Computed values

- Ba2RuFeO6 (Fm-3m), Mn substituting for Fe, 1 in 4: DFT (PBEsol) (remark: not the ground state) substitution energy -1.09 eV
- tetragonal RhTaZr$_2$ (P4/mmm), Hf substituting for Ta, 1-in-8 replacement: r2SCAN+SOC substitution energy -0.13 eV
- tetragonal BaO$_{12}$Sr$_3$Ti$_4$ (P4/mmm), Ca substituting for Sr (site 1 of 2), 1-in-6 replacement: HSE06 hybrid DFT substitution energy 0.33 eV
- zinc-blende BeSe (F-43m), Pt substituting for Be, 1 in 27: r2SCAN meta-GGA (remark: doubtful) substitution energy 3.46 eV
- rhombohedral Ba$_2$LaO$_6$Ta (R-3), Sc substituting for Ta, 1-in-4 replacement: r2SCAN+rVV10 (remark: doubtful: it includes the strain energy of another functional's geometry) substitution energy 4.71 eV
- monoclinic hafnium trisulphide (P2$_1$/m), Zn substituting for Hf, 1-in-12 replacement: r2SCAN+D3(BJ) substitution energy 5.91 eV
- Mg2Ir5GaB2 (P4/mbm), In substituting for Ga, 1 in 4: HSE06 hybrid DFT (remark: doubtful: it includes the strain energy of another functional's geometry) substitution energy 1.53 eV
- Y4As3Te (P63/mmc), Se substituting for Te, 1 in 6: r2SCAN+SOC (remark: doubtful: it includes the strain energy of another functional's geometry) substitution energy -0.67 eV
- tetragonal CuRuTa (I4mm), Pt substituting for Ru, 1-in-9 replacement: DFT (PBEsol) substitution energy -0.49 eV
- LaCu4Ga (F-43m), Au substituting for Cu, 1 in 16: DFT (PBEsol) substitution energy -0.47 eV
- CdZnS2 (Pmm2), As substituting for S (next to 4 Cd), 1 in 12: r2SCAN meta-GGA substitution energy 2.48 eV
- orthorhombic NbSe$_8$Ta$_2$W (Pmm2), Bi substituting for Se (next to 1 Ta and 2 W), 1-in-16 replacement: MACE-MPA-0 (machine-learned potential) (remark: doubtful: it includes the strain energy of another functional's geometry) substitution energy 1.80 eV
- ferroelectric LiNbO3 (R3c), Ir substituting for Nb, 1 in 8: r2SCAN meta-GGA (remark: doubtful) substitution energy 8.43 eV
- trigonal niobium(II) sulfide (P3m1), Cd substituting for Nb, 1-in-18 replacement: r2SCAN+D3(BJ) substitution energy 2.47 eV
- monoclinic As$_2$BaSb (C2/m), Bi substituting for Sb, 1-in-8 replacement: r2SCAN meta-GGA substitution energy 0.27 eV
- monoclinic Al$_2$As$_3$B$_3$Sb$_2$ (C2), Ge substituting for Al (site 2 of 2), 1-in-10 replacement: HSE06 hybrid DFT substitution energy 1.66 eV